DFT results

With r²SCAN, we obtain for Fe3 Mn3 P4 Sc1 (P-6m2) (remark: the magnetic order is undecided) a net spin moment of 1.09 μB/atom.